DFT results

K2N2Cl (space group #12), +0.75% axial strain in the [100] direction by r2SCAN → longest distance from K to its first shell of neighbours 3.133 Å, mean transverse strain -0.228 %